Simulation summary

compound & space group & method & result \\
\hline
AlC$_2$Cr$_4$P & P$\bar{6}$m2, #187 & r²SCAN & relative change in magnetic moment per unit volumetric strain, (dM/M)/(dV/V) 2.45; bulk modulus (K) 144 GPa \\
Ga$_4$NbV$_2$ & I4/mmm, #139 & r²SCAN & relative change in magnetic moment per unit volumetric strain, (dM/M)/(dV/V) 2.19; bulk modulus (K) 136 GPa \\
Mn2N & C2/m & r²SCAN & relative change in magnetic moment per unit volumetric strain, (dM/M)/(dV/V) 0.81; bulk modulus (K) 106 GPa \\
A15 Ta3Au & Pm-3n & r²SCAN & relative change in magnetic moment per unit volumetric strain, (dM/M)/(dV/V) -4.10; bulk modulus (K) 213 GPa \\
Ir$_2$Pt$_3$V$_3$ & Immm, #71 & r²SCAN & relative change in magnetic moment per unit volumetric strain, (dM/M)/(dV/V) 6.34; bulk modulus (K) 245 GPa \\
BFe$_2$Ni & I$\bar{4}$, #82 & r²SCAN & relative change in magnetic moment per unit volumetric strain, (dM/M)/(dV/V) 0.82; bulk modulus (K) 215 GPa \\
Ge$_2$Se$_4$V & R$\bar{3}$m, #166 & r²SCAN+rVV10 & relative change in magnetic moment per unit volumetric strain, (dM/M)/(dV/V) 0.03; bulk modulus (K) 37.4 GPa \\
Co$_2$PtTi & P4/mmm, #123 & r²SCAN & relative change in magnetic moment per unit volumetric strain, (dM/M)/(dV/V) 1.51; bulk modulus (K) 195 GPa \\
MnIr3 & I4/mmm & r²SCAN & relative change in magnetic moment per unit volumetric strain, (dM/M)/(dV/V) 1.07; bulk modulus (K) 287 GPa \\
Ba2MnScSe5 & Cmc21 & r²SCAN+rVV10 & relative change in magnetic moment per unit volumetric strain, (dM/M)/(dV/V) 0.15; bulk modulus (K) 41.3 GPa \\
AuBa$_2$Sr & Cmcm, #63 & r²SCAN & relative change in magnetic moment per unit volumetric strain, (dM/M)/(dV/V) -0.30 \\
Ag$_3$Ti$_2$ & P4/nmm, #129 & r²SCAN & relative change in magnetic moment per unit volumetric strain, (dM/M)/(dV/V) 1.99; bulk modulus (K) 123 GPa \\
CoLaMnO$_7$Sr$_2$ & Cm, #8 & r²SCAN+U & relative change in magnetic moment per unit volumetric strain, (dM/M)/(dV/V) 0.90; bulk modulus (K) 150 GPa \\
Ca$_2$Ir$_4$MnSi$_3$ & P$\bar{4}$m2, #115 & r²SCAN & relative change in magnetic moment per unit volumetric strain, (dM/M)/(dV/V) 0.55; bulk modulus (K) 159 GPa \\
CaMg$_2$Y$_3$ & P4/mmm, #123 & r²SCAN & relative change in magnetic moment per unit volumetric strain, (dM/M)/(dV/V) -0.40; bulk modulus (K) 34.9 GPa \\
V2FeGe & Ama2 & r²SCAN & relative change in magnetic moment per unit volumetric strain, (dM/M)/(dV/V) 2.57; bulk modulus (K) 171 GPa \\
CCr$_2$PZr & Cmcm, #63 & r²SCAN & relative change in magnetic moment per unit volumetric strain, (dM/M)/(dV/V) 4.22; bulk modulus (K) 188 GPa \\
Cu$_2$F$_9$K$_3$Mg & P4/mmm, #123 & r²SCAN & relative change in magnetic moment per unit volumetric strain, (dM/M)/(dV/V) 0.03; bulk modulus (K) 84.4 GPa \\
In$_{12}$Mn & Im$\bar{3}$, #204 & r²SCAN & relative change in magnetic moment per unit volumetric strain, (dM/M)/(dV/V) 0.35; bulk modulus (K) 42.8 GPa \\
La$_5$Sb$_3$ & P6$_3$/mcm, #193 & r²SCAN+rVV10 & relative change in magnetic moment per unit volumetric strain, (dM/M)/(dV/V) 2.65; bulk modulus (K) 58.1 GPa \\
RhSc$_3$Zr & C2/m, #12 & r²SCAN & relative change in magnetic moment per unit volumetric strain, (dM/M)/(dV/V) -1.17; bulk modulus (K) 79.7 GPa \\
Al$_8$Cu$_4$Gd & I4/mmm, #139 & r²SCAN & relative change in magnetic moment per unit volumetric strain, (dM/M)/(dV/V) 0.02; bulk modulus (K) 113 GPa \\
Co$_2$NbSn & Fm$\bar{3}$m, #225 & r²SCAN & relative change in magnetic moment per unit volumetric strain, (dM/M)/(dV/V) 0.30; bulk modulus (K) 187 GPa \\
Ag$_2$F$_8$RhSr & P2/m, #10 & r²SCAN & relative change in magnetic moment per unit volumetric strain, (dM/M)/(dV/V) 0.03; bulk modulus (K) 52.3 GPa \\